Compound  Symmetry  Case  Method  Remark  Result
the reaction Al(C2H5)3* + RuF5* → Al(C2H5)3F* + RuF4* on Al/Ru-terminated RuAl(110)  -  -  harmonic transition-state theory on RPBE//rev-vdW-DF2  further bonds break past the saddle  log10 of the forward rate constant in s⁻¹ at 200 °C, per site at unit coverages 5.2; log10 of the forward rate constant in s⁻¹ at 300 °C, per site at unit coverages 6.4; log10 of the forward rate constant in s⁻¹ at 400 °C, per site at unit coverages 7.2
the aqueous cleavage of the Si-C bond of SiF3-CH2NH2 (a cluster model of a low-k film, as made or after a plasma) by HF  -  3 further explicit waters, etchant at 1 mol/L, associative path  ωB97M-V/C-PCM//B3LYP-D4  this method missed its lab check  Gibbs free energy of the reactant complex relative to the separated reactants at 25 °C 7.6 kJ/mol; ΔG‡(TS1) vs. separated reactants (Si–O formation + H transfer, 25 °C) 23.0 kJ/mol; Gibbs free energy of the first intermediate (adduct) relative to the separated reactants at 25 °C -46.1 kJ/mol; G(TS2) − G(separated reactants) at 25 °C (TS2: Si–F formation + 3 H transfers) -4.2 kJ/mol; free energy of intermediate 2 (an adduct) with respect to the isolated reactants at 25 °C -52.8 kJ/mol; third-transition-state Gibbs energy measured from the separated reactants, for breaking of the Si-C bond and transfer of H, 25 °C 51.9 kJ/mol
S/4H-SiC(112̄0) at 14.9 S per nm², starting from the bare surface  -  reaction S(g) → S(surface), surface unit cell of 1.07 nm²  HSE06//r2SCAN+rVV10  r2SCAN+rVV10 missed its lab check on metals; a rebuilt layer, which a real surface needn't reach  avg. reaction energy, zero to current coverage -3.59 eV
Al(111) (clean surface)  -  ordered monolayer of the phosphonic acid C2H7O3P (R-PO(OH)2 → RPO3H* + ½ H2, R = ethyl), Γ = 4.15 molecules nm⁻², 2/cell  r2SCAN+rVV10 on rev-vdW-DF2 geometries  not checked against measurements; a thicker slab binds a little more weakly  ΔE_rxn per molecule (vs uncoated surface + gas, negative if favourable) -2.63 eV
monoclinic HfO₂ (1̄11) surface after fluorination (18.3 × 10¹⁴ F atoms/cm²)  -  C atom (bonded to 3 H and N; 1.7 Å above the adsorbate-free surface's top heavy atom) of intact adsorbed HfCp(NMe2)3, adsorbed at a surface density of 0.76 × 10¹⁴ per cm²  r2SCAN ΔSCF on r2SCAN+rVV10 geometries  its lab check passed, but had no case like this; the surface is metastable, as it has a lower form; a bond of the surface opens  BE(C 1s) relative to E_vac of the surface prior to adsorption (single-line experimental calibration) 291.45 eV
gaseous La(C5HMe4)3 (C5HMe4 has SMILES Cc1c(C)c(C)[cH-]c1C)  -  from the crystal with space group R3̄, Z = 2 per primitive cell, hypothetical packing taken from the Ce analogue  rev-vdW-DF2  -  total dipole moment 0.03 D; minimum harmonic wave number 37 cm⁻¹; d_avg(La–C) 2.843 Å
Au(111) (clean surface)  -  ordered monolayer of the amine C6H7N (R-NH2 → RNH2*, R = phenyl), Γ = 3.92 molecules nm⁻², 2/cell  optB88-vdW on rev-vdW-DF2 geometries  this kind of calculation missed its lab check; such changes were mostly too negative; noisy by about 0.05 eV; without the herringbone reconstruction; not every molecule is bonded to the surface  work function shift relative to the uncoated surface -1.34 eV
Si (elemental silicon)  Fd3̄m, #227  30° Shockley partial dislocation with an Pt interstitial, Burgers vector 1/6⟨112⟩, line along ⟨110⟩, glide plane (111), core structure: glide set, with its core atoms paired along the line, one defect per 15.4 Å of line  r2SCAN  this method missed its lab check  binding energy to the dislocation in charge state 0 (positive = attractive) 1.23 eV